Simulation summary

Formula, Case, Functional, Remark, "Singlet–triplet splitting ΔE_ST (singlet minus triplet, no ZPE) [eV]"
gaseous V(vinyl)4⁻, "triplet, anion of: tetravinylvanadium", PBE0-D3(BJ)//ωB97X-D3(BJ), "the singlet is spin-contaminated, so the true gap is probably about twice this", 0.52
gaseous Cu(MeCp)2⁺, "triplet, cation of: bis(methylcyclopentadienyl)copper", ωB97M-V//ωB97X-D3(BJ), a ground state's spin is unsure, 0.02